According to HSEsol, a 2D sheet of HfWS₂Se₂ (constrained to the HfZrS₂Se₂ lattice) (remark: doubtful: this k-mesh is coarse for a metal) has an electron work function of 5.31 eV. According to LDA, a 2D sheet of ZnIn₂S₄ (uniaxial strain ε_xx = +3%, x ∥ shortest lattice vector) (remark: doubtful) has an electron work function of 6.70 eV. According to GGA-PBEsol, a 2D sheet of CrTaSe₄ has an electron work function of 5.04 eV. At the GGA-PBE level, a 2D sheet of CrNbTe₄ shows an electron work function of 4.66 eV. According to GGA-PBE, a sheet of NbSeTe (remark: doubtful) has an electron work function of 5.28 eV. According to r²SCAN, a sheet of VS2 (+0.75% uniaxial strain in its plane, at right angles to a shortest lattice vector) has an electron work function of 5.62 eV. According to LDA, a 2D sheet of ReSSe has an electron work function of 4.49 eV. At the r²SCAN level, a sheet of TaSn3Se8 shows an electron work function of 5.64 eV. According to LDA, a 2D sheet of CuSnO₂ (isotropic in-plane strain of +1.5%) (remark: doubtful) has an electron work function of 5.42 eV. According to r²SCAN, a 2D sheet of ZrCl (isotropic in-plane strain of -0.8%) has an electron work function of 3.78 eV. At the LDA level, a sheet of MnFeSSe (+1.2% uniaxial strain in its plane, at right angles to a shortest lattice vector) (remark: doubtful) shows an electron work function of 4.71 eV. At the r2SCAN+D3(BJ) level, a 2D sheet of CuO shows an electron work function of 5.24 eV.